Calculated properties

CO<sub>2</sub> [Pbcn, No. 60], under an applied pressure of 3 GPa by HSE06+D3 (remark: doubtful: two programs disagree under rVV10) → ΔV/V<sub>0</sub> -20.43 %
K2HfHF5 [Amm2] by optB88-vdW → volume per atom 13 Å³/atom
Fe<sub>5</sub>Mn<sub>4</sub>Si<sub>3</sub> [Imm2, No. 44] by SevenNet-0 (machine-learned potential) → softest optical mode frequency at q = 0 (negative if unstable) 65.57 cm-1
HgMgNa<sub>2</sub>F<sub>6</sub> [R3, No. 146] by GW (G0W0 from PBEsol) → computed min. direct gap 5.432 eV
Ir3RuO8 [Immm], +1% uniaxial strain along [100] by HSE06 hybrid DFT → volume per atom 10 Å³/atom
InBSb<sub>2</sub> [R3m, No. 160] by DFT-LDA → volume per atom 25 Å³/atom
V<sub>2</sub>NbHfN<sub>4</sub> [P4/mmm, No. 123] by SCAN → density of states within about 0.2 eV of the Fermi energy 0.456 states/eV per atom, electron spin polarization in an energy window around E<sub>F</sub> 39.61 %, highest spin moment of any atom 1.906 μ_B
TiFe2Si [Fm-3m] by PET-OMat-S (machine-learned potential) → K<sub>0</sub> 230 GPa
CdIn<sub>2</sub>MgCl<sub>6</sub> [R3, No. 146] by r2SCAN meta-GGA → CBM effective mass 0.50 mₑ
cesium zinc silicide Cs2ZnSi [Cmcm], biaxial ε∥ = -3%, (001) plane by DFT-LDA → computed E<sub>g</sub> 0.6 eV
AuTePSe [R3m, No. 160] by DFT-LDA (remark: doubtful: the gap is so narrow that the bands may be crossed or inverted) → computed min. direct gap 0.194 eV
CdPd<sub>8</sub> [I4/mmm, No. 139] by MACE-MPA-0 (machine-learned potential) → enthalpy of formation -0.1 eV per atom
Sn<sub>2</sub>SrRb<sub>2</sub>S<sub>4</sub> [C2/m, No. 12], (001) biaxial strain, ε = +2% by r2SCAN meta-GGA → computed min. direct gap 1.233 eV
Ru<sub>3</sub>Nb<sub>2</sub>Mn<sub>3</sub> [Cmmm, No. 65] by PET-OMat-S (machine-learned potential) → softest optical mode frequency at q = 0 (negative if unstable) 117.0 cm-1
NbTl<sub>2</sub>CsSe<sub>4</sub> [I-42m, No. 121] by r2SCAN meta-GGA → orientationally averaged effective hole mass (harmonic average) 0.615 mₑ
CuCo<sub>3</sub>TaTi [R3m, No. 160] by r²SCAN+rVV10 → volume per atom 12 Å³/atom